First-principles data

crystal & case & theory & mean distance from N to 4 Zn neighbours (for the defect's N) [Å] \\
\hline
wurtzite ZnO & vacancy on the oxygen sublattice neighboring nitrogen on the oxygen site, charge state +1, Cs symmetry & PBEsol at r²SCAN's lattice & 1.903 \\